Within AM05, Br substituting for Sb in AlSb (F-43m) (1 in 16) (remark: doubtful) is found to have a total spin moment per cell of 0.254 μ_B and a highest spin moment of any atom of 0.007 μ_B.
Within r²SCAN+rVV10, V substituting for Ir in Ca4IrO6 (R-3c) (1 in 4) is found to have a total spin moment per cell of 2 μ_B and a highest spin moment of any atom of 0.442 μ_B.
A neutral As-on-Se antisite (site 3 of 4) in AgTl2AsSe4 (P1) (32-atom cell) was studied in DFT (r2SCAN), where its total spin moment per cell equals 1 μ_B and its highest spin moment of any atom equals 0.194 μ_B.
Within DFT (PBEsol), a neutral vacancy on the Sr sublattice (10-fold site) in Sr2B2S5 (P1, No. 1) (36-atom cell) is found to have a total spin moment per cell of 1.978 μ_B and a highest spin moment of any atom of 0.138 μ_B.
Within DFT-LDA, a neutral Al vacancy (site 1 of 2) in Al3B2As5 (I-4m2) (50-atom cell) (remark: doubtful) is found to have a total spin moment per cell of 0.000 μ_B and a highest spin moment of any atom of 0.000 μ_B.
Within DFT (r2SCAN), a neutral vacancy on the Mn sublattice in Ag2MnGeS4 (I-4, No. 82) (32-atom cell) is found to have a total spin moment per cell of 3 μ_B and a highest spin moment of any atom of 4.354 μ_B.
Bi substituting for Te in ZnInAsTe (R3m) (1 in 7) was studied in DFT (PBEsol) (remark: doubtful), where its total spin moment per cell equals 0.208 μ_B and its highest spin moment of any atom equals 0.033 μ_B.
Within DFT (PBEsol), Cr on the Mo site in MoCuAl4 (P4/mmm, No. 123) (1 in 4) (remark: doubtful) is found to have a total spin moment per cell of 1.454 μ_B.
Br substituting for S (site 5 of 6) in anorpiment (As2S3) (P-1) (1 in 24) was studied in rVV10, where its total spin moment per cell equals 1 μ_B and its highest spin moment of any atom equals 0.253 μ_B.
P substituting for Se in BaAl2Se2Te2 (Cccm) (1 in 8) was studied in r²SCAN+D3(BJ), where its total spin moment per cell equals 1 μ_B and its highest spin moment of any atom equals 0.315 μ_B.
Ru substituting for W in ZnWO4 (P2/c) (1 in 4) was studied in SOGGA, where its total spin moment per cell equals 2 μ_B and its highest spin moment of any atom equals 1.124 μ_B.
Neutral Ti on the W site in K2TiWN4 (I-4, No. 82) (40-atom cell) was studied in TM, where its total spin moment per cell equals 1.998 μ_B and its highest spin moment of any atom equals 0.213 μ_B.
Within HSEsol, a neutral vacancy on the Ba sublattice in Ba2MnReO6 (I4/mmm, No. 139) (30-atom cell) is found to have a total spin moment per cell of 14 μ_B and a highest spin moment of any atom of 4.227 μ_B.
Within DFT (r2SCAN), Cd on the Y site in delafossite YCuO2 (R-3m, No. 166) (1 in 7) is found to have a total spin moment per cell of 1 μ_B and a highest spin moment of any atom of 0.138 μ_B.
As on the Se site in RbLiZnSe2 (I-4m2, No. 119) (1 in 18) was studied in DFT (PBEsol), where its total spin moment per cell equals 1 μ_B and its highest spin moment of any atom equals 0.358 μ_B.
Neutral Xe at an interstitial site in LiRuF6 (P312, No. 149) (24-atom cell) was studied in DFT (r2SCAN), where its total spin moment per cell equals 6.999 μ_B and its highest spin moment of any atom equals 2.137 μ_B.
Cl on the F site (next to 1 Ca and 2 V) in CaVF4 (I4_1md, No. 109) (1 in 16) was studied in r²SCAN+rVV10, where its total spin moment per cell equals 12 μ_B and its highest spin moment of any atom equals 2.429 μ_B.
Mg on the Mn site in Cs2MnF5 (P4/mmm, No. 123) (1 in 4) was studied in r²SCAN+rVV10 (remark: not the ground state), where its total spin moment per cell equals 11 μ_B and its highest spin moment of any atom equals 3.304 μ_B.
Within TM, Ga on the Cd site in double perovskite Ba2CdWO6 (1 in 4) (remark: doubtful) is found to have a total spin moment per cell of 0.259 μ_B and a highest spin moment of any atom of 0.061 μ_B.
Within HSEsol, a neutral vacancy on the P sublattice in RbMnP (P4/nmm, No. 129) (24-atom cell) (remark: doubtful: the result may owe much to the strain of another method's geometry) is found to have a total spin moment per cell of 28.93 μ_B and a highest spin moment of any atom of 3.700 μ_B.
Within DFT (PBEsol), a neutral vacancy on the Si sublattice (site 2 of 2) in Hf3Si3N8 (C2, No. 5) (28-atom cell) (remark: doubtful: the cell isn't fully relaxed) is found to have a total spin moment per cell of 0.204 μ_B and a highest spin moment of any atom of 0.027 μ_B.
A neutral vacancy on the Pt sublattice in FeIr6Pt (P4/mmm, No. 123) (32-atom cell) was studied in TM (remark: doubtful), where its total spin moment per cell equals 10.37 μ_B.
A neutral vacancy on the Mo sublattice in MoGeO4 (I4_1md, No. 109) (24-atom cell) was studied in HSE12, where its total spin moment per cell equals 2 μ_B and its highest spin moment of any atom equals 0.625 μ_B.
A neutral vacancy on the H sublattice in KH2CoPO5 (Pmn2_1, No. 31) (40-atom cell) was studied in DFT (r2SCAN), where its total spin moment per cell equals 13 μ_B and its highest spin moment of any atom equals 2.895 μ_B.
A neutral vacancy on the Al sublattice (next to 4 P) in Ga2Al2P3As (P3m1, No. 156) (32-atom cell) was studied in PBEsol+D3 (remark: doubtful), where its total spin moment per cell equals 1.096 μ_B.
Within DFT (PBEsol), Y on the vanadium site (site 1 of 3) in Ba2V3O9 (P2_1, No. 4) (1 in 6) is found to have a total spin moment per cell of 0.000 μ_B and a highest spin moment of any atom of 0.000 μ_B.
Within vdW-DF-cx, Bi on the Ti site in magnesium hexafluorotitanate (P-31c, No. 163) (1 in 6) is found to have a total spin moment per cell of 1 μ_B and a highest spin moment of any atom of 0.224 μ_B.
Nb on the Ge site in stannite copper zinc germanium sulfide (1 in 5) was studied in PBEsol+SOC, where its total spin moment per cell equals 0.979 μ_B, its highest spin moment of any atom equals 0.610 μ_B and its maximum absolute local orbital moment equals 0.003 μ_B.
C substituting for O (3-fold site) in GdNbO4 (C2/c) (1 in 16) was studied in DFT (PBEsol), where its total spin moment per cell equals 30 μ_B and its highest spin moment of any atom equals 6.894 μ_B.
Within vdW-DF-cx+U+SOC, Ti on the Ta site (5-fold site) in KTO (C2/m, No. 12) (25% Ti) is found to have a total spin moment per cell of 0.999 μ_B, a highest spin moment of any atom of 0.261 μ_B and a maximum absolute local orbital moment of 0.002 μ_B.
Within DFT (r2SCAN), Bi substituting for Te (site 6 of 6) in MgCdTe2 (Pmm2) (16.7% Bi) (remark: doubtful) is found to have a total spin moment per cell of 0.333 μ_B and a highest spin moment of any atom of 0.131 μ_B.
Ga on the Sn site in RbSnBi (P6_3mc, No. 186) (1 in 8) was studied in hybrid DFT (HSE06) (remark: doubtful), where its total spin moment per cell equals 0.500 μ_B and its highest spin moment of any atom equals 0.087 μ_B.